Simulation summary

monoclinic NaOH [P21/m], (010) facet, 8.4 Å film by DFT (PBEsol) => ionization potential 4.23 eV
rocksalt AgI, (110) facet, 6.3 Å film by DFT (PBEsol) => ionization potential 5.12 eV